First-principles data

TPSS gives Ga2Ge2O7 in C2/c an electron effective mass m* of 0.30 m₀.
PET-OMat-S+D3(BJ) (machine-learned potential) predicts that the (100) surface of IrSiTe in P21/c (11.5 Å film) has a surface formation energy of 1.29 J m-2.
PBEsol predicts that a neutral Pt self-interstitial (Pt_i) in ScPtZn in Cmcm, orthorhombic (36-site supercell, all Δμ = 0 relative to the elemental phases) has a formation energy of 0.72 eV.
PET-OMat-S (machine-learned potential) predicts that Cu7Al6 in R-3m, rhombohedral has a bulk modulus B of 114 GPa.
GAM predicts that a V2Au(001) slab in C2/m, monoclinic (17.7 Å slab) (remark: doubtful: it includes the strain energy of another functional's geometry) has a surface formation energy of 1.47 J m-2.
PBEsol gives the (100) surface of YRu2CP in Cmcm (5.6 Å film) a surface formation energy of 2.30 J m-2.
AM05 gives a MgAuZn2(100) slab in I-4m2, tetragonal (12.2 Å slab) a surface formation energy of 1.33 J m-2.
r²SCAN gives a neutral C interstitial defect (C_i) in MgSc2Ge2 in P4/mbm, tetragonal (30-atom supercell) a DOS near EF (about ±0.4 eV) of 0.332 states/eV per atom.
SevenNet-l3i5 (machine-learned potential) gives I at the Te position (I_Te) in La3Te4 in I-43d, cubic (sublattice concentration 1/16) an energy of substitution of 0.59 eV.
r²SCAN gives ScPd5As in P4/mmm, tetragonal an a-axis length of 4.006 Å and a length of lattice vector c of 6.986 Å.
r2SCAN+rVV10 gives an YNi4Sb2(100) slab in P4_2/mnm, tetragonal (11.1 Å slab) (remark: doubtful: the cells may differ in a second way, such as a distortion that only some of them made, so their differences needn't come from the stated change) a surface formation energy of 1.45 J m-2.
r²SCAN gives GaAlS3 in Pnma, orthorhombic an electron effective mass m* of 0.55 m₀.
HISS predicts that a K2ZrF6(110) slab in C2/c, monoclinic (11.3 Å slab) has an electron affinity (EA) of 0.52 eV.
HSEsol gives a FrOsF6(11-20) slab in R-3, rhombohedral (12.1 Å slab) an IP of 8.59 eV.
AM05 predicts that Mg2PtSn in P6_3/mmc, hexagonal has an E_f of -0.52 eV atom⁻¹.
r²SCAN gives Mg2RhIn3 in Pmma an a-axis length of 9.077 Å, a b of 3.657 Å and a length of lattice vector c of 7.508 Å.
PET-OMat-S (machine-learned potential) gives a Ga3Bi(0001) slab in P6_3/mmc, hexagonal (4.6 Å slab) a surface formation energy of 0.28 J m-2.
HSE06 predicts that a MoRh(110) slab in P4/mmm, tetragonal (9.6 Å slab) has a calculated bandgap of 0.00 eV. Experimentally, bulk MoRh (phase not stated) has a band gap of 0 eV (a metal, no gap).
r²SCAN gives a neutral missing W atom (Va_W) (site 3 of 3) in W3VS7Se in P3m1, trigonal (36-atom supercell) a DOS near EF (about ±0.4 eV) of 0.254 states/eV per atom, a near-EF spin polarization of -18.46 %, a total spin magnetic moment of the cell of 2.94 Bohr magnetons and a largest single-site spin moment (m_max) of 0.954 Bohr magnetons.
SevenNet-l3i5 (machine-learned potential) predicts that Co4PdPt5Ni2 in P1, triclinic has a G_VRH of 65.85 GPa, a Young's modulus (Voigt–Reuss–Hill average) of 179.6 GPa, a highest zone-center phonon frequency of the computed cell of 277.9 cm^-1, a ν (Hill average) of 0.363, an isotropic aggregate VP of 4.567 km/s and a vt (polycrystal) of 2.115 km/s.
HISS gives Li3VF6 in C2/c, monoclinic a calculated widest band gap in the vicinity of the Fermi level of 5.254 eV, a calculated HOMO-LUMO gap of 5.254 eV and a largest single-site spin moment (m_max) of 1.654 Bohr magnetons.
rVV10 gives Te3As4 in R-3m, rhombohedral (remark: doubtful) a DOS near EF (about ±0.4 eV) of 0.217 states/eV per atom.
r²SCAN predicts that the (100) surface of Ta2VO6 in P42/mnm (4.8 Å film) (remark: not the ground state) has an electron affinity (EA) of 4.29 eV.
LDA gives Y2GeSb in Cmcm, orthorhombic a DOS near EF (about ±0.2 eV) of 0.374 states/eV per atom.
r2SCAN+D3(BJ) predicts that B at the Al position (B_Al) in In7AlAs3Sb5 in P3m1, trigonal (sublattice concentration 1/4) has a calculated HOMO-LUMO gap of 0.000 eV.
PBEsol gives a (001) film of NiSi (approximately 11 Å thick, with Ir on the outermost Ni sites) an electron work function of 4.74 eV.
HSE06 gives Hf3TiPd2 in P4mm, tetragonal a DOS near EF (about ±0.4 eV) of 0.533 states/eV per atom.
r²SCAN predicts that the (110) surface of Sc3VRu4 in P4/mmm (8.8 Å film) has an electron work function of 4.17 eV.
vdW-DF2 gives TiCuSb in I4/mmm a V/N of 19.3 Å3/atom.
r²SCAN gives La3Cu2Sn2 in Immm, orthorhombic an E_f of -0.61 eV atom⁻¹.
WC predicts that MnAl in P4/mmm has a DOS near EF (about ±0.2 eV) of 0.539 states/eV per atom, a Fermi velocity averaged over the Fermi surface of 4.681 10⁵ m/s, a near-EF spin polarization of -38.71 % and a largest single-site spin moment (m_max) of 2.251 Bohr magnetons. In experiments on MnAl (τ, P4/mmm), the ordered moment is 1.94 μB (for Mn).
r²SCAN predicts that Rb substituting for Ba in Ba2PbB6O12 in R-3 (1 in 4) has a total spin magnetic moment of the cell of 1 Bohr magnetons and a largest single-site spin moment (m_max) of 0.218 Bohr magnetons.